First-principles data

Calculations on Si–C bond cleavage in the SiC or SiCO cluster model Si(OH)3-CH2SiH3 by HF2⁻ in aqueous solution (1 further explicit water, etchant at 1 mol/L, associative path) with B3LYP-D4/C-PCM (remark: this method missed its lab check; B3LYP-D4 and ωB97M-V disagree, so the saddle may be misplaced; with so few waters the separated reactants lie too high, so the etchant seems too reactive) yield a free energy difference at 25 °C between the two points that fix the ωB97M-V barrier (upper minus lower) of 165.5 kJ/mol.
Calculations on Nb-N cleavage by F⁻(aq) in NbO(OH)2-NHNbO(OH)2 (oxidized Nb nitride surface, cluster model) (3 further explicit waters, etchant at 1 mol/L, a path on which the metal first binds the new group) with B3LYP-D4/C-PCM (remark: this method missed its lab check; the vibrations don't confirm a saddle; the metal has fewer neighbors than in many solids, so may react far more easily than its film; the metal may hold too few waters; ωB97M-V's barriers on metals are below measured ones; forms with a further bridge, which can be much lower, were left out) yield a free energy difference at 25 °C between the two points that fix the ωB97M-V barrier (upper minus lower) of 40.2 kJ/mol.
With B3LYP-D4/C-PCM, we obtain for the aqueous cleavage of the Si-Si bond of SiH2-SiH2 in the ring SiH2(SiH2)5 (a cluster model of amorphous silicon) by water (3 further explicit waters, in pure water, associative path) (remark: this method missed its lab check) a free energy difference at 25 °C between the two points that fix the ωB97M-V barrier (upper minus lower) of 148.2 kJ/mol.
Calculations on the aqueous cleavage of the Si-Si bond of SiH(OSiH3)(SiH3)-SiH3 (a cluster model of silicon's native oxide) by HF2⁻ (3 further explicit waters, etchant at 1 mol/L, associative path) with B3LYP-D4/C-PCM (remark: this method missed its lab check; rough, as its top isn't a saddle) yield a free energy difference at 25 °C between the two points that fix the ωB97M-V barrier (upper minus lower) of 84.0 kJ/mol.
With B3LYP-D4/C-PCM, we obtain for the aqueous cleavage of the Si-C bond of Si(OH)3-CH3 (a cluster model of a low-k organosilicate) by water (helped by ethylenediamine) (3 further explicit waters, etchant at 1 mol/L, associative path) (remark: this method missed its lab check) a free energy difference at 25 °C between the two points that fix the ωB97M-V barrier (upper minus lower) of 165.0 kJ/mol.
With B3LYP-D4/C-PCM, we obtain for the aqueous cleavage of the Si-O bond of Si(OH)3-OH by HF (2 further explicit waters, etchant at 1 mol/L, associative path) (remark: this method missed its lab check) a free energy difference at 25 °C between the two points that fix the ωB97M-V barrier (upper minus lower) of 72.2 kJ/mol.
Calculations on cleavage of the Y–O bond of Y(OH)2(H2O)–OSi(OH)3, a molecular model of yttrium silicate, by H2O2 in aqueous solution with retention of the O–O linkage (3 further explicit waters, etchant at 1 mol/L, a path on which the metal first binds the new group) with B3LYP-D4/C-PCM (remark: this method missed its lab check; the metal has fewer neighbors than in many solids, so may react far more easily than its film; the metal may hold too few waters; ωB97M-V's barriers on metals are below measured ones; forms with a further bridge, which can be much lower, were left out) yield a free energy difference at 25 °C between the two points that fix the ωB97M-V barrier (upper minus lower) of 50.3 kJ/mol.
Calculations on the aqueous cleavage of the Sn-O bond of Sn(OH)3-OZn(OH)(H2O)2 (a cluster model of an oxide of In, Ga, Zn or Sn, such as IGZO or ITO) by HCl (3 further explicit waters, etchant at 1 mol/L, its parts already together, a path on which the metal first binds the new group) with B3LYP-D4/C-PCM (remark: this method missed its lab check; the metal has fewer neighbors than in many solids, so may react far more easily than its film; the metal may hold too few waters; ωB97M-V's barriers on metals are below measured ones; forms with a further bridge, which can be much lower, were left out) yield a free energy difference at 25 °C between the two points that fix the ωB97M-V barrier (upper minus lower) of 60.1 kJ/mol.
Calculations on the cleavage of the Si–O bond by aqueous F⁻ in the Si(OH)F2-OSiH3 cluster model of SiO2 (3 further explicit waters, etchant at 1 mol/L, associative path) with B3LYP-D4/C-PCM (remark: this method missed its lab check) yield a free energy difference at 25 °C between the two points that fix the ωB97M-V barrier (upper minus lower) of 69.0 kJ/mol.
With B3LYP-D4/C-PCM, we obtain for the aqueous cleavage of the Ga-O bond of [Ga(OH)3-OSi(OH)3]⁻ (a cluster model of a silicate of Ga) by HF with H3O⁺ (3 further explicit waters, etchant at 1 mol/L, its parts already together, a path on which the metal first binds the new group) (remark: this method missed its lab check; the metal has fewer neighbors than in many solids, so may react far more easily than its film; the metal may hold too few waters; ωB97M-V's barriers on metals are below measured ones; forms with a further bridge, which can be much lower, were left out) a free energy difference at 25 °C between the two points that fix the ωB97M-V barrier (upper minus lower) of 31.2 kJ/mol.
With B3LYP-D4/C-PCM, we obtain for the aqueous cleavage of the Si-H bond of Si(SiH3)(CH3)(OH)-H (a cluster model of silicon with carbon) by OH⁻ (3 further explicit waters, etchant at 1 mol/L, associative path) (remark: this method missed its lab check) a free energy difference at 25 °C between the two points that fix the ωB97M-V barrier (upper minus lower) of 77.9 kJ/mol.
With B3LYP-D4/C-PCM, we obtain for the breaking of the Si-N bond by HF2⁻(aq) in SiN_x modeled as the cluster Si(NHSiH3)2(OH)-NHSiH3 (3 further explicit waters, etchant at 1 mol/L, associative path) (remark: this method missed its lab check; ωB97M-V's Si-N barriers are far below those from measured etch rates) a free energy difference at 25 °C between the two points that fix the ωB97M-V barrier (upper minus lower) of 68.5 kJ/mol.
With B3LYP-D4/C-PCM, we obtain for the H2NCH2CH2NH2-assisted aqueous reaction Si(NHSiH3)2F-NHSiH3 + H2O (Si–N cleavage, silicon nitride cluster model) (3 further explicit waters, etchant at 1 mol/L, associative path) (remark: this method missed its lab check; ωB97M-V's Si-N barriers are far below those from measured etch rates) a free energy difference at 25 °C between the two points that fix the ωB97M-V barrier (upper minus lower) of 53.3 kJ/mol.
Calculations on the reaction of the SiGe model cluster Si(GeH3)(OH)2-GeH3 with HF2⁻ and NH4⁺ in water that breaks the Si–Ge bond (3 further explicit waters, etchant at 1 mol/L, its parts already together, associative path) with B3LYP-D4/C-PCM (remark: this method missed its lab check; ωB97M-V's barriers for Ge and SiGe are far above those from measured etch rates) yield a free energy difference at 25 °C between the two points that fix the ωB97M-V barrier (upper minus lower) of 49.2 kJ/mol.
With B3LYP-D4/C-PCM, we obtain for the HF-induced Si-Si cleavage of the SiGe model cluster SiH2(OH)-Si(SiH3)(GeH3)2 in water (3 further explicit waters, etchant at 1 mol/L, associative path) (remark: this method missed its lab check) a free energy difference at 25 °C between the two points that fix the ωB97M-V barrier (upper minus lower) of 82.7 kJ/mol.
With B3LYP-D4/C-PCM, we obtain for Si–O bond cleavage in SiH2(OSiH3)–OSiH3 (HSQ cluster model) by H3PO4 in aqueous solution (3 further explicit waters, etchant at 1 mol/L, associative path) (remark: this method missed its lab check) a free energy difference at 25 °C between the two points that fix the ωB97M-V barrier (upper minus lower) of 69.5 kJ/mol.
Calculations on the reaction of liquid water with SiH(GeH3)2-H (a cluster model of SiGe) that breaks the Si-H bond (3 further explicit waters, in pure water, direct path with no adduct) with B3LYP-D4/C-PCM (remark: this method missed its lab check) yield a free energy difference at 25 °C between the two points that fix the ωB97M-V barrier (upper minus lower) of 146.3 kJ/mol.
Calculations on the aqueous cleavage of the Si-O bond of SiF2-O in the ring SiF2O(SiH2O)4 (a cluster model of SiO2) by HF2⁻ (3 further explicit waters, etchant at 1 mol/L, associative path) with B3LYP-D4/C-PCM (remark: this method missed its lab check) yield a free energy difference at 25 °C between the two points that fix the ωB97M-V barrier (upper minus lower) of 35.7 kJ/mol.
With B3LYP-D4/C-PCM, we obtain for Si–Ge oxidation by ClO⁻(aq) in SiGe modeled as the Si(GeH3)(OH)2-GeH3 cluster (3 further explicit waters, etchant at 1 mol/L, multistep oxidation) (remark: this method missed its lab check; ωB97M-V's barriers for Ge and SiGe are far above those from measured etch rates) a free energy difference at 25 °C between the two points that fix the ωB97M-V barrier (upper minus lower) of 41.6 kJ/mol.
With B3LYP-D4/C-PCM, we obtain for H3O⁺-mediated Sc–O bond hydrolysis in Sc(OH)F(H2O)–OSc(OH)2(H2O) (Sc2O3 cluster model) in aqueous solution (3 further explicit waters, etchant at 1 mol/L, hydrolysis) (remark: this method missed its lab check; the metal has fewer neighbors than in many solids, so may react far more easily than its film; the metal may hold too few waters; ωB97M-V's barriers on metals are below measured ones; forms with a further bridge, which can be much lower, were left out) a free energy difference at 25 °C between the two points that fix the ωB97M-V barrier (upper minus lower) of 51.3 kJ/mol.
Calculations on the Sn(OH)3-NHSn(OH)3 + HF reaction in water (Sn–N cleavage, cluster model of an oxidized Sn nitride surface) (3 further explicit waters, etchant at 1 mol/L, a path on which the metal first binds the new group) with B3LYP-D4/C-PCM (remark: this method missed its lab check; the metal has fewer neighbors than in many solids, so may react far more easily than its film; the metal may hold too few waters; ωB97M-V's barriers on metals are below measured ones; forms with a further bridge, which can be much lower, were left out) yield a free energy difference at 25 °C between the two points that fix the ωB97M-V barrier (upper minus lower) of 58.2 kJ/mol.
Calculations on peracetic acid oxidation of the Si–H bond of the Si model cluster Si(SiH3)2F–H in aqueous solution (3 further explicit waters, etchant at 1 mol/L, multistep oxidation) with B3LYP-D4/C-PCM (remark: this method missed its lab check) yield a free energy difference at 25 °C between the two points that fix the ωB97M-V barrier (upper minus lower) of 76.7 kJ/mol.
Calculations on aqueous Si–N cleavage in a silicon nitride cluster model (ring Si(NH2)2NH(SiH2NH)2, site Si(NH2)2-NH, etchant HF) (3 further explicit waters, etchant at 1 mol/L, associative path) with B3LYP-D4/C-PCM (remark: this method missed its lab check; probably overstates the barrier, as another protonated group would leave first; ωB97M-V's Si-N barriers are far below those from measured etch rates) yield a free energy difference at 25 °C between the two points that fix the ωB97M-V barrier (upper minus lower) of 35.7 kJ/mol.
With B3LYP-D4/C-PCM, we obtain for the aqueous Si–O bond-breaking reaction between H2O and Si(OH)3-OGe(OH)3 (a molecular model of the oxide of SiGe) (3 further explicit waters, in pure water, associative path) (remark: this method missed its lab check) a free energy difference at 25 °C between the two points that fix the ωB97M-V barrier (upper minus lower) of 76.0 kJ/mol.